Within GGA-PBE, a (11-20) slab of beta-tellurium(VI) oxide (t_film = 12.6 Å) is found to have a surface energy of 1.01 J/m2.
B substituting for Si in BeSiP2 (space group R3m) (25% B) was studied in PBE+D3(BJ), where its calculated E_LUMO − E_HOMO equals 0.000 eV.
The (010) surface of FeAs2 (space group Pnnm) (14.7 Å film) was studied in DFT-LDA, where its work function Φ equals 5.20 eV.
Si substituting for P in GaP (space group P3m1) (1 in 18) was studied in GGA-PBE, where its calculated max. energy gap near E_F equals 1.108 eV and its calculated E_LUMO − E_HOMO equals 0.000 eV. Measurements on undoped GaP (phase not stated) find a band gap of 2.2 eV (indirect, at 0 or 4 K).
A (101) slab of rutile (titanium(IV) oxide) (t_film = 9.9 Å) was studied in GGA-PBEsol, where its surface energy equals 1.11 J/m2. As measured, TiO2 (rutile, P42/mnm) has a mean surface energy of 2.2 J/m² (surface enthalpy).
Within HSEsol, Mg3ZnCd2S3Se3 (space group P31m) (remark: doubtful: it includes the strain energy of another functional's geometry) is found to have an alloy formation enthalpy from the P3m1 parent compounds MgCdSSe and MgZnSSe of -4.255 meV/atom.
The (100) surface of PbRuO4 (space group P-421m) (9.5 Å film) was studied in GGA-PBEsol, where its work function Φ equals 5.36 eV.
Within GGA-PBE, a neutral O vacancy (next to 2 Nb) in La3NbO7 (space group Cmcm) (44-atom cell, from the pure elements) is found to have an E_form of 5.88 eV.